Formula; Space group; Method; Result
Cd2SSe; Pmc21; r2SCAN meta-GGA; V/N 27.1 Å^3/atom
ScLaRu2Sn2; P4mm; r²SCAN+SOC; formation energy -0.58 eV per atom